| crystal | space group | system | theory | remark | result |
|---|---|---|---|---|---|
| cubic scandium(III) oxide | #206 | chlorine–vacancy pair moving on the oxygen sublattice, path: the lowest for long-range travel, charge +3 | GGA-PBEsol | a rival form or path lies close; not checked against measurements | migration volume (positive if pressure raises the barrier) 3.5 Å3; lowest slope of migration energy vs. tensile biaxial strain in the (001) plane among hop orientations -171 meV/%; maximum ∂E_m/∂ε_biax over orientations, (001) plane, tensile strain positive 44 meV/%; min. dE_m/dε over orientations (uniaxial stress ∥ [110], tensile ε > 0) -164 meV/%; max. dE_m/dε over orientations (uniaxial stress ∥ [110], tensile ε > 0) 34 meV/% |
| bare amorphous InGaZnO4 | - | N atom (bonded to 2 H and N, and to Zn of the surface; donating an H bond to O; one of 2 alike) of intact adsorbed N2H4, coverage 0.86 per nm² | r2SCAN+rVV10 | one small patch, and a learned potential made the glass | shortest N-H bond distance 1.02 angstrom; longest N-H bond distance 1.05 angstrom; interatomic distance between bonded N atoms 1.45 angstrom; d(N–Zn_surf) 2.09 angstrom; H···acceptor distance of the hydrogen bond donated to O 1.81 angstrom; height along the surface normal, measured from the adsorbate-free slab's topmost heavy atom 0.2 angstrom |
| AlCl₃ adsorption complex on O-terminated TiN(111), with the O overlayer continuing the N sublattice at 1 ML and one third of its atoms bonded to H | - | coverage 1.08 per nm², intact | r2SCAN+rVV10 in VASP | not checked against measurements; an idealized termination; counts from the monomer, though the vapour can be largely dimers | E_ads (negative for stable adsorption) -2.57 eV |
| gas-phase dissociative ionization e⁻ + BEtCl2 → BEtCl + Cl⁺ + 2 e⁻ | - | - | r2SCAN-D4//ωB97X-D3(BJ) | not checked against measurements | thermodynamic threshold (T = 0 K) 18.12 eV |
| titanium monosilicide | #62 | bound N–vacancy pair, with the vacancy on the Ti site,, N next to 2 Si and 3 Ti | r2SCAN+rVV10 on rescaled r2SCAN geometries | not checked against measurements | interstitial N–vacancy binding energy without zero-point correction (positive = attractive) 0.70 eV; E_b(N–vacancy) for interstitial N (positive = bound, incl. r²SCAN ZPE) 0.70 eV |
| bare C54-TiSi2(001) | - | HfCl4 adsorbed on a full inhibitor layer of butanethiol (bound by BuSH → C4H9S* + H*; 5.1 per nm²), less one molecule per cell,, 1.57 nm² cell | rev-vdW-DF2//r2SCAN+rVV10 | not checked against measurements; includes a rearrangement of the surface; it binds more strongly between the inhibitors; the slab has a lower form | energy change on adsorption of the intact molecule (negative if bound) -0.32 eV |
| gas-phase reaction SiF3(OEt) → SiHF3 + MeCHO | - | - | ωB97M-V//PBE0-D3(BJ) | not checked against measurements | enthalpy of activation, ΔH‡, at T = 298 K for one step 303.5 kJ mol⁻¹; single-step barrier height in Gibbs free energy at 298 K and 1 bar 305 kJ mol⁻¹; single-step barrier height in Gibbs free energy at 500 K and 1 bar 306 kJ mol⁻¹; single-step barrier height in Gibbs free energy at 700 K and 1 bar 306 kJ mol⁻¹ |
| α-cristobalite SiO₂(101) with a single-silanol density of 4.9 nm⁻² | - | gain peak (mostly the antisymmetric C-H stretch of CH3 bonded to C) in the infrared difference spectrum (after less before, reacting groups only, field normal to the surface, 20 cm-1 line width) of the step O-H* + Si(nPr)(OMe)3 → O-Si(nPr)(OMe)2* + MeOH, 1.6 nm² cell | r2SCAN+rVV10 | such values missed their lab check in r2SCAN+rVV10; the product may have lower forms | harmonic wavenumber 3085 cm-1 |
| single Mo adatom on one pseudomorphic layer of Ag grown on Ru(0001) | - | - | transition-state theory on r2SCAN+rVV10 | not checked against measurements; the added element's arrangement is assumed; only a scale, as the barrier is under 3 kT | per-path rate constant for hopping in the lowest-barrier direction at 25 °C 5.2e+11 s⁻¹; per-path rate constant for hopping in the lowest-barrier direction at 100 °C 6.1e+11 s⁻¹; per-path rate constant for hopping in the lowest-barrier direction at 250 °C 7.3e+11 s⁻¹; per-path rate constant for hopping in the lowest-barrier direction at 400 °C 8.1e+11 s⁻¹ |
| bare W(110) | - | reaction [C4H7O]* + Hf(NEtMe)4 → NEtMe* + [C4H7O]Hf(NEtMe)3* (Hf(NEtMe)4 = tetrakis(ethylmethylamido)hafnium) at a full inhibitor layer of butanal (bound by butanal → C4H7O* + ½ H2; 4.0 per nm²), 1.48 nm² cell, gas at 10 Pa | transition-state theory on r2SCAN+rVV10 | not checked against measurements; from a constrained structure, not a true saddle; the final products' energy is unknown; the top may be a constrained point on the way into the layer; with estimated vibrations | log10 of net reaction events per site per second at 150 °C, disregarding competing reactions -43.8; log10 of net reaction events per site per second at 250 °C, disregarding competing reactions -36.8; log10 of net reaction events per site per second at 350 °C, disregarding competing reactions -32.1 |
| Si₃₂P₄O₇₄ model of phosphosilicate glass with one phosphorus atom per eight silicon atoms | - | one Ar atom, at one cell's lowest site, centred 2.88 Å from the nearest atom of the undisturbed glass, closest contact Ar to O 2.95 Å | r2SCAN on r2SCAN+rVV10 geometries | not checked against measurements; the glass is a bond-switching model | incorporation energy E_inc (free-gas reference, negative means bound) 0.12 eV |
| Mg-substituted polar orthorhombic HfO₂ with Mg on 9.38% of cation sites and 4.69% of the O sites vacant to compensate it | - | stress-free, one quasi-random Hf29Mg3O61 cell, single domain, axis 1 the long one and 3 along the polarization as counted from fluorite | HSE06 hybrid DFT | not checked against measurements; functionals disagree widely | effective thin-film piezoelectric constant d33,f, clamped in plane, along c -1.67 pm/V |
| O₂* → 2 O* on CO-precovered Rh(111) (6.0 CO/nm²) | - | 1.01 nm² cell | RPBE//rev-vdW-DF2 | - | forward barrier E_a,fwd, referenced to the adsorbed reactant 0.13 eV; reverse E_a relative to isolated adsorbed products 2.27 eV; transition-state energy relative to that on the clean surface, both referenced to the gas phase 0.28 eV |
| transformation of Si(NH₂)₂(NHSiH₃)₂ plus H₃PO₄ into NH₃ plus Si(NH₂)(NHSiH₃)₂(OP(O)(OH)₂) under aqueous conditions | - | undissociated molecules at 1 mol/L in pure water, no explicit solvent | DLPNO-CCSD(T)/CBS//B3LYP-D4 plus ωB97M-V/SMD solvation | checked against only a few measurements | change in Gibbs energy on reaction at 25 °C -70.6 kJ mol⁻¹ |
| bare Ir(111) | - | C atom (in C2H6N; bonded to 3 H and N; one of 2 alike) of the adsorbed product of the step SiMe3* → SiMe2* + Me* (earlier: SiMe3(NMe2) dissociates at its bond to NMe2), coverage 0.98 per nm² | RPBE ΔSCF on r2SCAN+rVV10 geometries | not checked against measurements; the product may have lower forms | C 1s binding energy plus the adsorbate-free surface's work function, minus the 1s binding energy of C bonded to 3 H and one N in gas-phase Me3SiNMe2 -0.80 eV |
| Cu(111) slab with a single Ru-for-Cu substitution at 2.1 Å depth | - | - | BEEF-vdW on rescaled rev-vdW-DF2 geometries | the same calculation in rev-vdW-DF2 missed its lab check on pure metals | E_f(Ru_Cu) with respect to solid Ru and Cu 1.07 eV; energy of segregation from the corresponding site 4.1 Å deep to this site (negative if favorable) 0.17 eV |